DFT results

- AlC$_2$MgV$_4$ (No. 187): vdW-DF-C09 DOS within ~0.2 eV of E$_F$ 0.594 states/eV per atom
- MgCdZn2S4 (I-42m): BLYP ΔE$_f$ -1.13 eV atom⁻¹